DFT results

## rhombohedral Ce2Rh (#166)
r2SCAN meta-GGA results
lowest Γ-point phonon frequency excluding acoustic modes (imaginary reported as negative): -26.46 cm⁻¹

## orthorhombic KNa2P (#59), +1.5% biaxial strain in the (001) plane
DFT (PBEsol) results
average volume per atom: 28 Å^3/atom

## monoclinic Y2Sc2Se3S (#6), -3% biaxial strain in the (001) plane
HISS results
near-Fermi-level density of states (DOS, window half-width ≈ 0.2 eV): 0.154 states/eV per atom
strain energy per atom: 19.32 meV per atom
mean biaxial stress (tension positive): -4.973 GPa

## LaSeBr (P4/nmm)
DFT-LDA results
theoretical minimum vertical band gap: 0.512 eV

## trigonal CoAgSn2 (#164)
r2SCAN meta-GGA results
E_f: 0.1 eV per atom

## tetragonal CaMg2Pd3 (#123), on the lattice of CaMg2Ag3
optPBE-vdW results
near-Fermi-level density of states (DOS, window half-width ≈ 0.2 eV): 0.409 states/eV per atom

## cubic TaNb (#227)
r2SCAN meta-GGA results
near-Fermi-level density of states (DOS, window half-width ≈ 0.2 eV): 1.356 states/eV per atom
⟨vF⟩: 5.595 10⁵ m/s
Voigt–Reuss–Hill shear modulus: 46.36 GPa
Hill Young's modulus EH: 128.5 GPa
C11: 262.8 GPa
C12: 149.8 GPa

## AlGaSe5 (I-4)
r2SCAN meta-GGA results
static dielectric constant: 24